According to r2SCAN ΔSCF on r2SCAN+rVV10 geometries, a surface Ga atom (bonded to 4 O, and to F of the adsorbate; 1.8 Å below the adsorbate-free surface's top heavy atom) beside reacted NF3 (split into FNO (with O from the slab, with no bond to the surface), F (on Ga and Zn) and F (on Ga)) on non-crystalline InGaZnO4 carrying 6.9 OH per nm² of surface (coverage 0.86 per nm²) (remark: its lab check passed, but had no case like this; one small patch, and a learned potential made the glass; the surface is metastable, as it has a lower form; its calibration, in a metal, may not carry over; other products may be lower) has a Ga 2p3/2 BE (vs. E_vac of the adsorbate-free surface, one-point calibration to experiment) of 1122.65 eV.